Simulation summary

## Fe2Pt4Ni5 (C2/m), neutral Pt vacancy (next to 1 Fe, 7 Ni and 4 Pt), 33-atom cell, from the pure elements
r2SCAN meta-GGA results
defect formation energy: 1.6 eV

## Ge2Si5C (Amm2, No. 38), neutral H interstitial, 32-atom cell, from the pure elements
r2SCAN meta-GGA results
defect formation energy: -0.7 eV